Relaxed structures from a DFT study of an O vacancy near the interface of amorphous Al2O3 on SnO(001)

They can include metastable forms and reference structures, such as a clean host or a free molecule. Learned potentials proposed many of the starting structures, and made any amorphous part.

A periodic cell (Al100O245Sn96, charge +1, net moment 1 μB), relaxed in HSE06+D3(BJ):
441
Lattice="10.7281 10.7281 0 -10.7281 10.7281 0 0 0 28.4067" pbc="T T T"
Sn 4.544 4.598 1.699
Sn -0.769 4.686 1.7
Sn -3.569 7.326 1.707
Sn 7.156 7.335 1.683
Sn -1.018 10.06 1.698
Sn 9.71 10.064 1.722
Sn -3.612 12.645 1.693
Sn 7.109 12.64 1.731
Sn 1.778 12.729 1.742
Sn 4.549 15.324 1.725
Sn -0.77 15.409 1.66
Sn 1.772 2.001 1.761
Sn 1.826 7.422 1.866
Sn -6.424 9.963 1.893
Sn 4.311 9.973 1.891
Sn 1.832 18.162 1.873
O -2.154 14.04 2.73
O -2.158 3.312 2.768
O -2.117 6.002 2.845
O 3.238 6.01 2.823
O 0.323 11.437 2.828
O -4.803 16.644 2.848
O -2.112 16.725 2.807
O 3.233 16.742 2.848
O 0.324 0.709 2.859
O 3.218 3.321 2.95
O -4.804 5.916 2.879
O 0.579 6.09 2.939
O -5.011 8.601 2.884
O 5.716 8.595 2.863
O -2.33 8.688 2.937
O 8.408 8.671 2.936
O 0.346 8.767 2.862
O -5.058 11.276 2.873
O 5.67 11.275 2.904
O -4.84 13.951 2.935
O 0.577 16.817 2.91
O 0.348 19.49 2.887
O 0.519 3.394 2.985
O -7.735 11.381 3.021
O -2.389 11.379 2.981
O 2.984 11.382 3.006
O 8.346 11.37 3.006
O 5.881 13.956 2.966
O 0.515 14.125 2.957
O 3.203 14.062 2.958
O -7.699 8.671 3.191
O 3.028 8.668 3.17
Sn -0.934 2.02 4.027
Sn -3.466 4.612 3.988
Sn -0.904 7.368 4.022
Sn -3.669 9.995 4.036
Sn -0.932 12.746 3.998
Sn -3.465 15.343 3.954
Sn 1.866 15.412 4.036
Sn -0.911 18.075 3.999
Sn 1.883 4.683 4.056
Sn -6.205 7.25 4.083
Sn 4.52 7.25 4.059
Sn 7.059 9.978 4.06
Sn -9.105 10.088 4.118
Sn 1.621 10.085 4.097
Sn -6.255 12.689 4.06
Sn 4.453 12.686 4.088
Sn 1.792 1.928 6.537
Sn -0.782 4.602 6.53
Sn 7.17 7.223 6.539
Sn -3.533 7.252 6.527
Sn 1.83 7.3 6.539
Sn -6.372 9.901 6.53
Sn 4.384 9.927 6.544
Sn 9.754 9.947 6.53
Sn -0.964 9.969 6.542
Sn -3.685 12.509 6.459
Sn 1.762 12.647 6.545
Sn 7.135 12.593 6.539
Sn -6.138 15.309 6.54
Sn 4.565 15.292 6.534
Sn -0.705 15.415 6.457
Sn 1.86 18.061 6.519
O 0.358 0.597 7.613
O -2.152 3.221 7.61
O 3.254 5.938 7.629
O -4.971 8.572 7.625
O 0.399 8.65 7.642
O 5.76 8.556 7.623
O -5.029 11.248 7.583
O 0.578 16.705 7.622
O 3.247 16.669 7.635
O 0.399 19.371 7.641
O 0.548 3.276 7.739
O -4.794 5.886 7.693
O -2.115 5.928 7.659
O 0.575 5.963 7.712
O 8.449 8.53 7.733
O -2.28 8.62 7.736
O 5.714 11.24 7.666
O 8.399 11.245 7.733
O -7.696 11.293 7.714
O -2.362 11.328 7.712
O 0.338 11.341 7.693
O 3.024 11.29 7.701
O -4.74 13.914 7.718
O 5.87 13.929 7.734
O -7.465 13.978 7.665
O 0.452 14.038 7.714
O 3.167 13.978 7.665
O -2.106 16.538 7.658
O -7.642 8.614 7.797
O 3.086 8.611 7.783
O -4.789 16.602 7.776
Sn -0.897 1.898 8.796
Sn -3.469 4.554 8.801
Sn 1.908 4.607 8.813
Sn -6.205 7.236 8.822
Sn -0.85 7.275 8.818
Sn 4.499 7.254 8.832
Sn -3.663 9.914 8.814
Sn 7.07 9.899 8.819
Sn -9.03 9.971 8.828
Sn 1.711 9.962 8.837
Sn -6.26 12.593 8.819
Sn 4.452 12.603 8.823
Sn -0.943 12.668 8.798
Sn -3.482 15.277 8.848
Sn 1.889 15.345 8.801
Sn -0.848 17.989 8.806
Sn -0.751 4.448 11.24
Sn 1.808 1.812 11.266
Sn -3.56 7.199 11.302
Sn 1.929 7.223 11.274
Sn 7.172 7.175 11.314
Sn -0.995 9.935 11.306
Sn 4.388 9.869 11.337
Sn 9.746 9.912 11.287
Sn 1.773 12.549 11.269
Sn 7.141 12.525 11.32
Sn -6.043 15.221 11.302
Sn -0.738 15.174 11.276
Sn 4.656 15.23 11.28
Sn 1.933 17.955 11.3
Sn -6.345 9.87 11.374
Sn -3.588 12.518 11.362
O 0.33 0.519 12.338
O -2.035 5.827 12.348
O 3.336 5.854 12.342
O -7.44 13.884 12.317
O 3.26 13.881 12.308
O -2.115 3.136 12.352
O 0.649 5.879 12.407
O -4.945 8.524 12.429
O 5.787 8.515 12.404
O 0.38 8.55 12.355
O 0.323 11.252 12.37
O -2.11 13.859 12.387
O -2.035 16.544 12.373
O 0.646 16.6 12.425
O 3.326 16.587 12.366
O 0.384 19.267 12.373
O 0.579 3.177 12.465
O -4.714 5.822 12.476
O -7.721 11.229 12.513
O -5.032 11.197 12.488
O -2.363 11.157 12.539
O 2.999 11.228 12.468
O 5.695 11.193 12.455
O 8.368 11.156 12.493
O 0.575 13.902 12.51
O 5.925 13.876 12.538
O -4.711 16.548 12.512
O -7.643 8.537 12.624
O -2.261 8.474 12.569
O 3.087 8.536 12.586
O -4.792 13.878 12.579
O -2.267 19.182 12.563
Sn -0.802 7.157 13.352
Sn -0.806 17.883 13.368
Sn 1.993 4.481 13.506
Sn 2 15.204 13.529
Sn -0.859 1.847 13.603
Sn -3.416 4.476 13.607
Sn 1.699 9.913 13.635
Sn 7.058 9.857 13.629
Sn -0.86 12.578 13.648
Sn 4.446 12.567 13.621
Sn -3.406 15.202 13.646
Sn -6.191 7.161 13.676
Sn 4.53 7.169 13.661
Sn -3.669 9.849 13.662
Sn -9.04 9.917 13.655
Sn -6.28 12.572 13.657
O -0.234 4.564 15.64
O -0.232 15.293 15.645
Al -0.317 6.525 15.895
Al -0.315 17.254 15.905
O 1.516 6.264 16.07
O 1.517 16.993 16.076
O -7.645 8.807 16.417
O 3.082 8.807 16.42
Al 1.368 4.545 16.561
Al 1.371 15.274 16.567
O 0.102 8.204 16.662
O 0.104 18.933 16.668
O -1.78 6.061 16.92
O -1.779 16.789 16.926
O 2.578 3.467 17.003
Al 1.88 7.727 16.961
O 2.581 14.198 17.015
Al 1.882 18.457 16.965
Al -1.187 4.39 17.12
Al -1.186 15.118 17.125
O 0.549 1.617 17.319
O -1.844 10.776 17.315
O 8.883 10.776 17.315
O 0.55 12.349 17.32
O -2.088 2.98 17.596
Al -0.861 9.293 17.647
Al -6.865 9.788 17.59
Al 3.863 9.787 17.591
O -2.088 13.708 17.598
Al -0.861 20.023 17.649
O -4.911 14.768 17.68
O 5.817 14.768 17.679
Al -8.552 12.73 17.81
Al 2.176 12.73 17.815
Al -1.039 1.522 17.897
O -7.35 11.431 17.888
O 3.376 11.43 17.892
Al -1.038 12.25 17.897
O -2.42 8.543 17.968
O 8.309 8.543 17.969
O -5.077 9.41 17.979
O 5.651 9.409 17.979
O 0.29 4.723 18.07
O 0.29 15.451 18.075
Al -3.395 10.218 18.193
Al 7.332 10.219 18.193
Al -2.369 6.852 18.384
Al -3.764 13.71 18.392
Al 6.965 13.71 18.392
Al -2.369 17.581 18.388
O -6.364 6.699 18.493
O 4.365 6.697 18.493
O 1.724 7.117 18.655
O -4.018 11.966 18.707
O 6.709 11.966 18.707
O 1.725 17.845 18.658
O -3.972 6.637 18.907
O -3.972 17.367 18.91
Al -4.991 5.146 19.023
Al -5.191 7.907 18.976
Al 5.535 7.907 18.977
Al -4.991 15.875 19.023
O -7.682 9.326 19.102
O 3.051 9.323 19.106
O -0.025 9.435 19.213
O -0.026 20.164 19.216
Al 0.497 5.934 19.381
Al 0.497 16.663 19.385
O -1.149 1.238 19.613
O -1.272 6.202 19.591
O -1.146 11.965 19.613
O -1.272 16.931 19.594
Al 3.234 6.175 19.699
O -8.525 12.683 19.671
O 2.203 12.682 19.675
Al 3.233 16.904 19.699
O -3.653 4.086 19.814
Al -7.719 11.015 19.816
Al 3.01 11.013 19.818
O -3.653 14.815 19.814
Al 1.578 8.586 19.933
Al 1.578 19.316 19.934
O -3.055 10.12 19.974
O 7.672 10.12 19.974
O 1.891 5.029 20.193
O 1.891 15.758 20.197
O 4.561 5.154 20.427
O 4.561 15.883 20.427
Al -1.196 10.087 20.454
Al 9.53 10.087 20.455
Al -4.31 11.51 20.471
Al 6.418 11.511 20.472
O -6.173 11.327 20.646
O 4.556 11.327 20.648
O -5.049 8.399 20.701
O 5.678 8.399 20.702
Al 2.091 3.318 20.8
O 0.541 7.29 20.779
Al 2.091 14.047 20.803
O 0.541 18.02 20.781
O 2.988 7.368 21.035
O 2.989 18.098 21.035
Al -0.751 2.029 21.082
O -8.841 10.008 21.082
O 1.886 10.007 21.082
Al -0.75 12.756 21.083
O -1.798 8.478 21.31
O -1.799 19.206 21.312
Al -1.323 6.694 21.364
O -4.487 13.025 21.427
O 6.241 13.025 21.428
Al -1.323 17.422 21.367
Al -3.509 9.012 21.53
Al 7.218 9.012 21.53
O 0.562 3.071 21.578
Al -3.49 3.889 21.578
O 0.563 13.799 21.58
Al -3.49 14.617 21.578
O -1.888 3.156 21.822
O -0.672 11.134 21.834
O 10.056 11.135 21.833
O -7.175 13.905 21.795
O -1.888 13.884 21.822
O 3.554 13.906 21.795
O -2.867 5.812 21.9
Al -6.273 7.928 21.907
Al 4.454 7.927 21.907
O -2.867 16.54 21.902
Al -6.112 12.533 21.958
Al 4.616 12.533 21.96
Al 1.479 6.436 22.071
O -3.889 10.682 22.102
O 6.84 10.683 22.102
Al 1.48 17.165 22.072
Al 4.332 4.849 22.215
Al 4.333 15.578 22.215
O -0.155 5.597 22.338
O -0.154 16.326 22.339
O -5.748 6.496 22.722
O 4.979 6.495 22.722
Al -8.639 9.484 22.735
Al 2.088 9.484 22.735
Al -0.628 3.916 22.906
O 2.622 5.296 22.893
Al -0.627 14.645 22.906
O 2.623 16.025 22.894
O -6.879 9.219 22.956
O 3.848 9.218 22.957
O -4.726 15.053 23.002
O 6.002 15.054 23.002
Al -4.01 6.353 23.132
O -3.839 8.243 23.088
O 6.888 8.244 23.089
Al -4.011 17.082 23.132
O 1.487 7.851 23.223
O 1.488 18.58 23.224
Al -0.238 0.579 23.546
Al -0.239 11.306 23.547
O -6.346 11.811 23.544
O 4.381 11.811 23.545
Al -3.362 11.345 23.608
Al 7.366 11.345 23.608
O -9.376 10.615 23.829
O 1.352 10.614 23.83
O -0.24 2.304 23.903
O -0.241 13.031 23.904
O -1.802 10.687 24.108
O 8.927 10.688 24.107
O -3.448 13 24.12
O 7.28 13 24.121
O -1.615 4.405 24.327
Al -6.068 9.984 24.338
Al 4.659 9.984 24.34
O -1.615 15.133 24.327
Al 2.65 4.828 24.619
O -6.742 14.401 24.636
O 3.986 14.401 24.637
Al 2.65 15.556 24.619
Al -4.877 14.08 24.664
Al 5.851 14.081 24.664
O -3.598 6.633 24.835
O -4.327 10.4 24.817
O 6.402 10.4 24.816
O -3.598 17.361 24.836
Al 1.448 7.444 24.925
Al -3.808 8.441 24.889
Al 6.921 8.441 24.89
Al 1.448 18.173 24.927
Al -7.006 12.561 25.075
Al 3.722 12.561 25.076
O 1.068 4.302 25.186
O 1.068 15.029 25.186
O -5.602 8.415 25.255
O 5.127 8.415 25.255
Al -2.349 2.999 25.402
O 2.888 6.436 25.404
Al -2.348 13.727 25.401
O 2.887 17.164 25.404
Al 0.48 2.55 25.542
O -0.055 6.72 25.45
Al 0.48 13.278 25.542
O -0.055 17.447 25.451
O -7.141 10.615 25.608
O 3.588 10.615 25.611
Al -0.644 5.028 25.68
O -8.647 12.561 25.676
O 2.081 12.56 25.677
Al -0.644 15.756 25.68
O 1.427 8.911 25.797
Al -9.059 10.731 25.78
Al 1.669 10.729 25.781
O 1.423 19.64 25.798
O -0.055 0.581 25.934
O -3.757 4.03 25.884
Al -1.658 10.598 25.887
Al 9.071 10.599 25.887
O -0.055 11.307 25.934
O -5.448 12.767 25.874
O 5.28 12.767 25.874
O -3.756 14.758 25.884
O -2.261 8.857 26.01
O 8.469 8.858 26.01
Al -3.67 5.713 26.332
Al -6.412 7.208 26.29
Al 4.316 7.208 26.291
Al -3.67 16.441 26.332
O -0.882 3.32 26.427
Al -4.43 11.47 26.414
Al 6.3 11.47 26.413
O -2.725 11.899 26.422
O 8.004 11.9 26.422
O -0.882 14.047 26.427
Al -1.133 7.55 26.651
Al -1.132 18.278 26.652
O -1.961 5.978 26.841
O -1.961 16.705 26.841
O -5.183 6.231 26.988
O 5.545 6.23 26.989
O -7.317 8.239 27.426
O 3.413 8.239 27.428
Al -6.863 9.992 27.35
Al 3.867 9.993 27.354
Al 1.593 8.691 27.579
O -5.239 10.527 27.587
O 5.493 10.524 27.584
Al 1.592 19.421 27.58
O -8.604 10.408 27.672
O 2.123 10.407 27.673
O -0.046 8.141 27.872
O -0.043 18.864 27.875

A periodic cell (Al100O245Sn96), relaxed in HSE06+D3(BJ):
441
Lattice="10.7281 10.7281 0 -10.7281 10.7281 0 0 0 28.4067" pbc="T T T"
Sn 4.561 4.609 1.713
Sn -0.757 4.702 1.696
Sn -3.58 7.346 1.71
Sn 7.151 7.351 1.695
Sn -1.022 10.08 1.708
Sn 9.711 10.078 1.727
Sn -3.595 12.667 1.718
Sn 7.127 12.66 1.726
Sn 4.552 15.341 1.731
Sn -0.758 15.427 1.682
Sn 1.793 2.012 1.768
Sn 1.799 12.746 1.752
Sn 1.819 7.438 1.866
Sn -6.425 9.985 1.903
Sn 4.306 9.988 1.895
Sn 1.82 18.169 1.882
O -2.135 3.33 2.76
O -2.117 6.018 2.825
O 3.237 6.026 2.809
O 0.334 11.45 2.825
O -2.132 14.06 2.759
O -2.118 16.746 2.806
O 3.229 16.757 2.839
O 0.335 0.721 2.855
O -4.805 5.934 2.888
O 5.926 5.933 2.869
O 0.578 6.103 2.935
O -5.028 8.617 2.882
O 5.699 8.612 2.866
O -2.34 8.704 2.931
O 8.391 8.694 2.929
O 0.335 8.778 2.859
O -5.047 11.296 2.871
O 5.681 11.292 2.879
O 0.571 16.825 2.931
O 0.337 19.5 2.888
O 3.24 3.334 2.952
O 0.54 3.406 2.974
O -7.727 11.391 3.032
O -2.373 11.397 2.997
O 2.997 11.389 3.016
O 8.357 11.392 3.004
O -4.815 13.973 2.956
O 5.906 13.973 2.959
O 0.539 14.132 2.958
O 3.226 14.068 2.958
O -7.71 8.685 3.178
O 3.016 8.681 3.161
Sn -0.919 2.036 4.026
Sn -3.453 4.63 3.986
Sn -0.913 7.381 4.019
Sn -0.906 12.758 4.012
Sn -3.451 15.369 3.976
Sn -0.921 18.088 4.023
Sn 1.893 4.697 4.054
Sn -6.215 7.265 4.085
Sn 4.511 7.264 4.067
Sn -3.667 10.013 4.054
Sn 7.058 10.001 4.058
Sn -9.106 10.096 4.123
Sn 1.62 10.096 4.104
Sn -6.238 12.705 4.084
Sn 4.476 12.701 4.089
Sn 1.871 15.418 4.064
Sn 1.807 1.938 6.538
Sn -0.768 4.613 6.524
Sn -3.541 7.262 6.528
Sn 1.821 7.311 6.543
Sn 7.171 7.256 6.54
Sn -6.359 9.931 6.525
Sn -0.977 9.981 6.539
Sn 9.742 9.968 6.532
Sn -3.591 12.594 6.509
Sn 7.164 12.62 6.532
Sn 1.8 12.657 6.548
Sn -6.131 15.316 6.541
Sn 4.592 15.298 6.534
Sn 1.806 18.018 6.524
Sn 4.376 9.936 6.553
Sn -0.824 15.277 6.564
O 0.368 0.602 7.615
O -2.116 3.245 7.61
O -2.115 5.934 7.64
O 3.245 5.941 7.622
O -4.988 8.586 7.616
O 5.743 8.578 7.639
O 0.376 8.652 7.639
O -5.01 11.268 7.595
O 0.344 11.345 7.633
O 5.727 11.261 7.635
O 3.245 16.669 7.61
O 0.377 19.372 7.626
O 0.564 3.282 7.732
O -4.793 5.901 7.71
O 0.572 5.967 7.714
O -2.301 8.606 7.738
O 8.432 8.605 7.73
O -7.687 11.297 7.711
O -2.353 11.286 7.728
O 3.037 11.301 7.723
O 8.408 11.292 7.743
O -4.776 13.934 7.732
O 5.929 13.944 7.736
O -7.469 13.981 7.666
O 0.595 14.013 7.744
O 3.256 13.985 7.667
O -4.8 16.617 7.739
O -2.136 16.664 7.658
O 0.557 16.685 7.695
O -7.663 8.613 7.758
O 3.065 8.618 7.787
Sn -0.878 1.915 8.798
Sn -3.445 4.571 8.803
Sn 1.916 4.612 8.811
Sn -6.227 7.253 8.802
Sn -0.864 7.281 8.813
Sn 4.501 7.251 8.823
Sn -3.677 9.927 8.81
Sn 7.069 9.932 8.818
Sn -9.028 9.965 8.809
Sn 1.681 9.988 8.822
Sn -6.241 12.6 8.815
Sn 4.491 12.619 8.823
Sn -0.956 12.726 8.764
Sn -3.438 15.277 8.82
Sn 1.92 15.352 8.809
Sn -0.852 18.005 8.808
Sn -0.737 4.457 11.239
Sn 1.801 12.552 11.243
Sn -0.722 15.184 11.25
Sn -3.566 7.21 11.302
Sn 1.923 7.227 11.268
Sn 7.168 7.194 11.288
Sn -0.986 9.948 11.271
Sn 4.389 9.879 11.33
Sn 9.75 9.925 11.282
Sn -8.903 12.544 11.262
Sn -3.569 12.53 11.328
Sn 7.163 12.539 11.318
Sn -6.041 15.23 11.274
Sn 4.671 15.238 11.281
Sn 1.931 17.959 11.291
Sn -6.345 9.875 11.359
O 0.346 0.524 12.336
O -2.035 5.834 12.343
O 3.331 5.857 12.336
O 0.371 8.555 12.35
O 0.343 11.255 12.339
O -7.425 13.886 12.322
O 3.291 13.89 12.321
O -2.036 16.557 12.343
O -2.089 3.148 12.365
O 0.649 5.884 12.415
O -4.958 8.537 12.431
O 5.776 8.532 12.404
O 5.711 11.206 12.437
O -2.088 13.874 12.363
O 0.646 16.605 12.423
O 3.326 16.591 12.364
O 0.375 19.276 12.372
O 0.6 3.182 12.463
O -4.713 5.837 12.492
O -7.705 11.232 12.518
O -5.016 11.21 12.452
O -2.346 11.173 12.518
O 3.018 11.232 12.481
O 8.383 11.171 12.505
O -4.77 13.889 12.548
O 0.597 13.909 12.478
O 5.953 13.887 12.542
O -4.713 16.563 12.49
O -7.652 8.54 12.622
O -2.279 8.475 12.577
O 3.077 8.537 12.58
O 8.454 8.467 12.565
Sn -0.809 7.168 13.345
Sn -0.814 17.889 13.353
Sn 2.008 4.485 13.499
Sn 2.009 15.205 13.514
Sn -0.841 1.853 13.603
Sn -3.401 4.489 13.608
Sn 4.53 7.174 13.645
Sn -9.036 9.923 13.647
Sn -3.664 9.868 13.642
Sn 1.696 9.921 13.619
Sn 7.059 9.868 13.623
Sn -6.251 12.578 13.636
Sn -0.843 12.582 13.611
Sn 4.469 12.57 13.618
Sn -3.396 15.216 13.61
Sn -6.195 7.172 13.672
O -0.234 4.564 15.637
O -0.235 15.292 15.641
Al -0.319 6.525 15.883
Al -0.32 17.252 15.889
O 1.512 6.266 16.069
O 1.512 16.994 16.071
O -7.647 8.807 16.425
O 3.081 8.807 16.427
Al 1.371 4.544 16.547
Al 1.372 15.272 16.55
O 0.1 8.205 16.664
O 0.101 18.932 16.666
O -1.778 6.062 16.92
O -1.779 16.789 16.924
O 2.577 3.469 17.012
Al 1.876 7.728 16.957
O 2.579 14.2 17.02
Al 1.876 18.456 16.959
Al -1.184 4.391 17.117
Al -1.184 15.119 17.121
O 0.552 1.611 17.327
O -1.844 10.777 17.319
O 8.883 10.777 17.318
O 0.552 12.344 17.328
O -2.085 2.982 17.6
Al -0.86 9.295 17.646
Al -6.864 9.787 17.592
Al 3.864 9.787 17.593
O -2.086 13.709 17.602
Al -0.86 20.024 17.647
O -4.911 14.768 17.684
O 5.818 14.768 17.683
Al -8.551 12.73 17.814
Al 2.177 12.732 17.817
Al -1.037 1.523 17.899
O -7.349 11.43 17.895
O 3.377 11.43 17.898
Al -1.037 12.251 17.9
O -2.418 8.544 17.969
O 8.31 8.544 17.97
O -5.076 9.41 17.981
O 5.652 9.41 17.981
O 0.293 4.721 18.067
O 0.293 15.45 18.07
Al -3.394 10.219 18.192
Al 7.334 10.219 18.193
Al -2.366 6.853 18.382
Al -3.762 13.711 18.394
Al 6.967 13.711 18.393
Al -2.367 17.581 18.385
O -6.358 6.696 18.496
O 4.371 6.694 18.497
O 1.728 7.117 18.655
O -4.017 11.967 18.71
O 6.711 11.967 18.709
O 1.728 17.845 18.656
O -3.968 6.638 18.91
O -3.968 17.367 18.913
Al -4.99 5.148 19.024
Al -5.188 7.907 18.977
Al 5.539 7.907 18.977
Al -4.99 15.877 19.025
O -7.674 9.324 19.109
O 3.057 9.323 19.111
O -0.024 9.436 19.214
O -0.024 20.164 19.215
Al 0.499 5.932 19.375
Al 0.499 16.66 19.378
O -1.147 1.236 19.616
O -1.269 6.202 19.589
O -1.146 11.964 19.617
O -1.269 16.931 19.592
Al 3.234 6.174 19.698
O -8.522 12.683 19.676
O 2.205 12.682 19.678
Al 3.234 16.903 19.698
O -3.652 4.086 19.816
Al -7.716 11.014 19.818
Al 3.012 11.013 19.819
O -3.653 14.815 19.817
Al 1.58 8.586 19.932
Al 1.58 19.315 19.933
O -3.054 10.119 19.974
O 7.674 10.119 19.974
O 1.892 5.029 20.194
O 1.892 15.758 20.197
O 4.561 5.153 20.428
O 4.561 15.881 20.428
Al -1.194 10.088 20.454
Al 9.533 10.088 20.455
Al -4.308 11.51 20.473
Al 6.42 11.511 20.473
O -6.171 11.326 20.649
O 4.557 11.326 20.65
O -5.048 8.399 20.702
O 5.68 8.399 20.703
Al 2.093 3.318 20.802
O 0.543 7.29 20.778
Al 2.093 14.047 20.804
O 0.543 18.019 20.78
O 2.99 7.366 21.036
O 2.991 18.095 21.036
Al -0.748 2.026 21.085
O -8.841 10.006 21.083
O 1.887 10.006 21.083
Al -0.748 12.754 21.086
O -1.796 8.477 21.31
O -1.796 19.206 21.31
Al -1.32 6.693 21.362
O -4.486 13.024 21.428
O 6.242 13.025 21.429
Al -1.32 17.421 21.364
Al -3.507 9.012 21.529
Al 7.221 9.012 21.529
O 0.565 3.071 21.58
Al -3.488 3.888 21.579
O 0.565 13.799 21.581
Al -3.488 14.615 21.58
O -1.885 3.155 21.822
O -0.669 11.132 21.837
O 10.06 11.132 21.836
O -7.173 13.904 21.796
O -1.886 13.883 21.822
O 3.556 13.904 21.797
O -2.864 5.811 21.9
Al -6.272 7.927 21.908
Al 4.456 7.927 21.908
O -2.864 16.539 21.901
Al -6.111 12.532 21.962
Al 4.617 12.532 21.962
Al 1.481 6.435 22.07
O -3.886 10.682 22.102
O 6.842 10.682 22.102
Al 1.481 17.163 22.071
Al 4.334 4.848 22.216
Al 4.334 15.577 22.216
O -0.153 5.596 22.337
O -0.153 16.325 22.338
O -5.746 6.495 22.721
O 4.982 6.495 22.722
Al -8.638 9.482 22.736
Al 2.09 9.482 22.736
Al -0.625 3.915 22.907
O 2.624 5.295 22.893
Al -0.625 14.644 22.907
O 2.625 16.023 22.894
O -6.878 9.218 22.957
O 3.849 9.218 22.957
O -4.725 15.053 23.002
O 6.004 15.053 23.002
Al -4.008 6.353 23.131
O -3.837 8.242 23.087
O 6.892 8.242 23.087
Al -4.008 17.081 23.132
O 1.488 7.849 23.223
O 1.489 18.578 23.224
O -6.347 11.809 23.547
O 4.382 11.809 23.547
Al -0.235 0.575 23.552
Al -3.362 11.342 23.609
Al -0.236 11.303 23.552
Al 7.367 11.343 23.608
O -9.373 10.612 23.831
O 1.355 10.612 23.83
O -0.238 2.301 23.902
O -0.239 13.029 23.903
O -1.801 10.684 24.107
O 8.928 10.684 24.106
O -3.448 12.998 24.117
O 7.28 12.999 24.117
O -1.615 4.402 24.325
Al -6.07 9.98 24.346
Al 4.658 9.98 24.345
O -1.615 15.13 24.325
Al 2.651 4.826 24.619
O -6.741 14.398 24.637
O 3.987 14.399 24.637
Al 2.652 15.555 24.62
Al -4.876 14.078 24.664
Al 5.852 14.079 24.664
O -3.595 6.631 24.833
O -4.327 10.398 24.816
O 6.402 10.398 24.815
O -3.594 17.359 24.834
Al 1.448 7.443 24.927
Al -3.808 8.438 24.889
Al 6.921 8.439 24.889
Al 1.448 18.171 24.928
Al -7.005 12.557 25.08
Al 3.724 12.556 25.081
O 1.068 4.3 25.183
O 5.127 8.41 25.249
O 1.068 15.027 25.183
O -5.602 8.41 25.25
Al -2.348 2.994 25.402
O 2.887 6.434 25.403
O -0.057 6.717 25.445
Al -2.348 13.722 25.402
O 2.887 17.162 25.404
O -0.058 17.445 25.445
Al 0.481 2.548 25.541
Al 0.481 13.276 25.541
O -7.137 10.615 25.617
O 3.591 10.616 25.617
Al -0.645 5.026 25.68
O -8.646 12.559 25.679
O 2.081 12.559 25.678
Al -0.645 15.754 25.68
O 1.431 8.908 25.799
Al -9.055 10.725 25.789
Al 1.673 10.725 25.788
O 1.429 19.636 25.8
O -0.054 0.577 25.927
O -3.755 4.027 25.882
Al -1.657 10.594 25.888
Al 9.072 10.594 25.887
O -0.054 11.304 25.926
O -5.446 12.766 25.874
O 5.283 12.766 25.874
O -3.755 14.755 25.881
O -2.264 8.855 26.005
O 8.466 8.855 26.006
Al -3.67 5.71 26.331
Al -6.414 7.209 26.292
Al 4.315 7.209 26.29
Al -3.67 16.438 26.33
O -0.881 3.317 26.424
Al -4.427 11.468 26.415
Al 6.302 11.468 26.414
O -2.723 11.899 26.416
O 8.006 11.9 26.415
O -0.881 14.044 26.424
Al -1.136 7.548 26.648
Al -1.134 18.275 26.649
O -1.961 5.973 26.836
O -1.961 16.701 26.836
O -5.185 6.225 26.978
O 5.543 6.225 26.978
O -7.314 8.239 27.429
O 3.416 8.239 27.427
Al -6.861 9.994 27.373
Al 3.868 9.994 27.373
Al 1.593 8.687 27.588
O -5.231 10.52 27.583
O 5.5 10.518 27.58
Al 1.593 19.415 27.59
O -8.608 10.406 27.672
O 2.119 10.405 27.672
O -0.052 8.143 27.863
O -0.048 18.865 27.866
